Computed values

| compound | symmetry | case | functional | remark | result |
|---|---|---|---|---|---|
| OH-terminated amorphous HfO2 (6.7 OH nm⁻²) | - | surface Hf atom (bonded to 6 O, and to N of the adsorbate; 3.2 Å below the adsorbate-free surface's top heavy atom) beside intact adsorbed HNMe2, coverage 0.84 per nm² | r2SCAN on r2SCAN+rVV10 geometries | one small patch, and a learned potential made the glass | Bader charge of Hf (ground state) 2.62 e; Bader charge of Hf (with the core hole, counting its charge) 2.76 e |
| In5Bi3 | #140 | r2SCAN structure | LAK | without dispersion, so weakly bound layers or chains may lie too far apart | ballistic conductance per area (across the (001) plane) 0.320 ×10¹⁵ S/m²; ballistic conductance per area (across the (100) plane) 0.394 ×10¹⁵ S/m²; ballistic conductance per area (across the (110) plane) 0.383 ×10¹⁵ S/m²; ballistic conductance per area (across the (101) plane) 0.381 ×10¹⁵ S/m²; ballistic conductance per area (across the (111) plane) 0.384 ×10¹⁵ S/m² |
| amorphous InGaZnO4 | - | In atom (bonded to 6 O; 2.59 Å from the defect) at interstitial H (charge +1; as a hydroxyl; nearest metals Zn at 2.2 Å, In at 2.5 Å, In at 2.6 Å, Ga at 2.6 Å and In at 2.7 Å) | HSE06 on r2SCAN geometries | such values missed their lab check, which had only other elements; a learned potential made the glass | quadrupole coupling C_Q of ¹¹⁵In -160 MHz |
| gas-phase dissociative electron attachment e⁻ + SiMe2(NMe2) → SiMe2⁻ + NMe2 | - | - | r2SCAN-D4//ωB97X-D3(BJ) | not checked against measurements | thermochemical threshold energy at 0 K 2.32 eV |